Computed values

HSE06 on r²SCAN geometries run on a-Ga-Zn-O (cation ratio Ga:Zn = 5:1), Ga atom (neighbours O at 1.95, 1.98, 2.07, 2.12 and 2.13 Å; H at 1.71 Å; nearest metal Ga at 2.69 Å; 1.71 Å from the defect) at an O vacancy holding two H (charge 0; as two H on metals; the missing O was bonded to 3 Ga; nearest metals Ga at 1.7 Å, Ga at 1.9 Å, Ga at 2.1 Å, Zn at 2.9 Å and Ga at 3.0 Å) (remark: such values missed their lab check; a learned potential made the glass) finished: ⁷¹Ga quadrupolar coupling constant C_Q = 18.4 MHz, asymmetry parameter η of the electric field gradient tensor = 0.86
HSE06 on r²SCAN geometries run on a-Ga-Zn-O (cation ratio Ga:Zn = 1:1), Ga atom (bonded to 4 O at 1.82 to 1.87 Å), quenched structure 8, no defects (remark: such values missed their lab check; a learned potential made the glass) finished: ⁷¹Ga quadrupolar coupling constant C_Q = 10.5 MHz